compound	symmetry	case	method	result
NbMoN	P4/nmm	-	DFT-r2SCAN	G 170.4 GPa; elastic modulus 431 GPa
hafnium arsenide (HfAs)	Fm-3m	-	DFT-r2SCAN	E_f -1.06 eV/atom
silver manganese oxide (AgMn3O6)	P2/m	-	the learned potential PET-OMATPES, at its own relaxed structure and not DFT's	volume of the structure optimised with an ML potential alone 12.04 A^3/atom; ML-potential formation energy at its own relaxed geometry -1.746 eV/atom; energy above the convex hull after relaxation with a machine-learned potential alone 55 meV atom⁻¹
potassium silver vanadium sulfide (K2AgVS4)	C2/c	no spin	r²SCAN+rVV10	ρ 2.99 g/cm3; E_coh 3.89 eV/atom